Computed values

When a Se atom occupying an As lattice site in Ga7AlAs8 in F-43m (an ordered alloy, on the 16e site with 1 Al + 3 Ga neighbours at a mean 2.45 Å, with the pure elements as reservoirs) is calculated with r2SCAN with HSE06 band edges (remark: not checked against measurements), the formation energy with the Fermi level at midgap is -0.15 eV and the energetically most favorable charge state, Fermi level halfway between VBM and CBM is 1 e.

When a C atom (in a molecule with no bond to the surface; bonded to 2 C and Si) of intact adsorbed SiPh(OMe)3 on (0001) surface of β-Si3N4 with NH2 and NH coverages of 6.0 and 6.0 nm⁻² (coverage 0.67 per nm²) is calculated with r2SCAN+rVV10, the r(C-C) is 1.40 Å, the C–Si bond length is 1.85 Å and the vertical distance above the highest heavy atom of the adsorbate-free surface is 3.4 Å.

We ran HSE06 on a Lu atom occupying a Hf lattice site next to a W atom occupying a Hf lattice site in monoclinic HfO2 in P2_1/c (in its lowest form at each charge) (remark: not checked against measurements) and found that its ΔE^f (q = +1, E_F = E_v, hydrostatic, ΔV/V_0 = -1.5%) is -24 meV, its ΔE^f (q = +1, E_F = E_v, hydrostatic, ΔV/V_0 = +1.5%) is -6 meV, its formation energy at -2% (001) biaxial strain relative to the unstrained crystal, charge state +1, Fermi level at the valence band maximum is -147 meV, its formation energy at +2% (001) biaxial strain relative to the unstrained crystal, charge state +1, Fermi level at the valence band maximum is 3 meV, its ΔE_f (q = +1, E_F = E_VBM) at -1% strain under uniaxial stress along [100] is -35 meV and its ΔE_f (q = +1, E_F = E_VBM) at +1% strain under uniaxial stress along [100] is 29 meV.

We ran r2SCAN+rVV10//rev-vdW-DF2 on Ru(acac)2(CO)2 adsorbed on Al-terminated RuAl(100) precovered with 22.3 Ru per nm² (1.61 nm² cell, acac: acetylacetonate) (remark: the same calculation in rev-vdW-DF2 missed its lab check on clean surfaces; may include the slab's own magnetism; the program warned about an electronic state; the search may have missed a lower arrangement of the layer) and found that its adsorption energy E_ads (negative = bound) is -5.54 eV.

When the Si dangling bond with one back bond each to Ge, O and Si near the SiO2/Si0.5Ge0.5(001) interface (Si0.5Ge0.5 strained to Si) (0.7 Å into the Si0.5Ge0.5 from interface 2, total charge 0, reaction: Si• + HF → Si-F + H) is calculated with r2SCAN+rVV10 (remark: one path at one site in one model; an end point may not be fully relaxed; not checked against measurements), the reaction energy from isolated reactants to isolated products is 0.11 eV.

We ran r2SCAN on HSE06 geometries on a Cd atom occupying a Ti lattice site in tetragonal SrTiO3 in I4/mcm (charge -1, spin 1/2, about C1 symmetry, nucleus: Ti with 6 O at 1.87 to 2.05 Å, 2.02 Å from the atom with the most spin) (remark: this charge is never the stable one; some of the distortion may be the host's own; in a test radical the isotropic part was over 25% off the all-electron value) and found that its ⁴⁷Ti isotropic hyperfine coupling constant is 5.60 MHz and its axial component of the ⁴⁷Ti hyperfine tensor, (A∥ − a_iso)/2 is 0.17 MHz.

We ran LAK on r2SCAN geometries on an O atom (bonded to 4 Zn; 3.68 Å from the defect) at an O vacancy (charge +2; the missing O was bonded to 1 Ga and 3 Zn; nearest metals Zn at 2.1 Å, Ga at 2.3 Å, Zn at 2.5 Å, Zn at 2.7 Å and Zn at 2.9 Å) in amorphous Ga-Zn mixed oxide with a molar Ga-to-Zn ratio of 1:2 (remark: such values missed their lab check; a learned potential made the glass; includes a lasting rearrangement of the glass) and found that its C_Q(¹⁷O) is 2.63 MHz.

We ran RPBE//rev-vdW-DF2 on AlI3 on Al-terminated Al3Ti(110) with 17.1 preadsorbed Al atoms per nm² (1.4 nm² cell) (remark: the same calculation in rev-vdW-DF2 missed its lab check on clean surfaces; the surface itself rearranges) and found that its adsorption energy E_ads (negative = bound) is -0.55 eV.

We ran ωB97X-D3(BJ) on the transition state of the gas-phase protolysis PtF6 + CH3OH → Pt(CH3O)F5 + HF (triplet path, step 1 of 2) and found that its separation of the hydrogen and fluorine atoms between which the reaction forms a bond is 0.95 Å and its MBO(H–F) for the bond formed during the reaction is 0.89.

When the reaction Hf* + 4 F* + 4 Al(CH3)3(g) → Hf vacancy + Hf(CH3)4(g) + 4 AlF(CH3)2(g) at a top Hf atom (originally bonded to 6 F) on HfF4(-111) (1.78 nm² cell) is calculated with ωB97M-V//r2SCAN+rVV10 (remark: r2SCAN+rVV10 missed its lab check on which materials etch), the net reaction energy per atom removed is 4.07 eV.

When a random atom in a-InGaZnO (In:Ga:Zn = 1:3:6) (defect-free) is calculated with r2SCAN ΔSCF (remark: not checked against measurements; a learned potential made the glass), the mean O 1s binding-energy shift of the 6 sites coordinated by 1 In and 3 Zn, referenced to the mean for O in the defect-free film is -0.34 eV, the mean O 1s binding energy of the 3 sites bound to 4 Zn minus that of all O atoms in the defect-free film is -0.04 eV, the Zn 2p XPS binding-energy shift from the element's mean in the defect-free film (16-site average) is 0.05 eV, the ΔBE(Zn 2p) relative to the Zn mean in the defect-free film (min of 16 sites) is -0.52 eV, the shift in Zn 2p core-electron binding energy (ΔCEBE) from the Zn average of the film without defects, maximum of 16 sites is 0.60 eV and the 1σ spread of the Zn 2p core-level binding-energy shift over 16 sites is 0.32 eV.

We ran HSE06 on a Ta atom occupying an Al lattice site in alpha-Al2O3 (net spin 1 μB at charge -3 and 0 μB at charge -4, in a metastable form at charge -3) (remark: one charge is never the lowest (negative U); an unsure charge correction) and found that its generalized coordinate change ΔQ, charge states -3/-4 is 1.95 amu^½ Å and its ΔR_max between charge states -3 and -4 is 0.22 Å.